Simulation summary

PtNi4V [P21/m] by r2SCAN -> field gradient Vzz (Pt) -11.5 ×10²¹ V/m², field gradient's asymmetry (Pt) 0.64
cubic Laves phase Ir2Yb by r2SCAN -> field gradient Vzz (Ir) -20.3 ×10²¹ V/m², field gradient's asymmetry (Ir) 0.00, quadrupole coupling size (Ir) 400 MHz, highest NQR line (Ir) 200 MHz
RbHgUCl6 [P-31c] by r2SCAN+rVV10 -> field gradient Vzz (Hg) 2.86 ×10²¹ V/m², field gradient's asymmetry (Hg) 0.01
Ba3IrIn2 [C2/c] by r2SCAN -> field gradient Vzz (Ir) -43.2 ×10²¹ V/m², field gradient's asymmetry (Ir) 0.10, quadrupole coupling size (Ir) 852 MHz, highest NQR line (Ir) 427 MHz
AgAu4 [I4/m] by r2SCAN -> field gradient Vzz (Au) -1.66 ×10²¹ V/m², field gradient's asymmetry (Au) 0.97, quadrupole coupling size (Au) 22.0 MHz, highest NQR line (Au) 12.6 MHz
Hg3Zr [Pm-3m] by r2SCAN -> field gradient Vzz (Hg) 22.5 ×10²¹ V/m², field gradient's asymmetry (Hg) 0.00, quadrupole coupling size (Hg) 211 MHz, highest NQR line (Hg) 105 MHz
AuNb4GeC2 [P-6m2] by r2SCAN -> field gradient Vzz (Au) -35.2 ×10²¹ V/m², field gradient's asymmetry (Au) 0.00, quadrupole coupling size (Au) 465 MHz, highest NQR line (Au) 233 MHz
Zn6Au2Pd [Immm] by r2SCAN -> field gradient Vzz (Au) 14.5 ×10²¹ V/m², field gradient's asymmetry (Au) 0.17
InPt2La [P63/mmc] by r2SCAN -> field gradient Vzz (Pt) 4.56 ×10²¹ V/m², field gradient's asymmetry (Pt) 0.00
OsHo3 [Pnma] by r2SCAN -> field gradient Vzz (Os) 13.9 ×10²¹ V/m², field gradient's asymmetry (Os) 0.14, quadrupole coupling size (Os) 289 MHz, highest NQR line (Os) 145 MHz
AuAgO2 [Pmna] by r2SCAN -> field gradient Vzz (Au) 19.2 ×10²¹ V/m², field gradient's asymmetry (Au) 0.19, quadrupole coupling size (Au) 255 MHz, highest NQR line (Au) 128 MHz
AuNb2B2 [Cmmm] by r2SCAN -> field gradient Vzz (Au) 9.70 ×10²¹ V/m², field gradient's asymmetry (Au) 0.69